First-principles data

r²SCAN ΔSCF on r²SCAN+rVV10 geometries predicts that a Mn atom (bonded to 8 C) of gaseous tricarbonyl(methylcyclopentadienyl)manganese (Mn(MeCp)(CO)3) (isolated, in vacuum) (remark: its lab check passed, but lacked some of these elements; its calibration, in a metal, may not carry over; less sure for a transition metal in a compound) has a Mn 2p3/2 BE (vs. E_vac, one-point calibration to experiment) of 646.05 eV.